(001)-oriented polar orthorhombic Hf0.5Zr0.5O2 film (space group Pca2_1) between two short-circuited CoAl(110) electrodes, 8 cation planes thick, ordered alloy, CsCl-type CoAl strained to fit the film, abrupt single-domain model, polarization counted from cubic fluorite, polarized from bottom to top, with one O moved from the film's outermost layer into the electrode at the top interface, one per 79 Å², neutral cell by r²SCAN+rVV10 (remark: not checked against measurements; the electrode is strained by up to 6.9%) => Bader electron transfer from the defect to the bottom electrode atoms 0.14, Bader electron transfer from the defect to the top electrode atoms -0.96, Bader charge of the moved O -1.56 e, depth of the moved O past the electrode's first metal plane 1.09 Å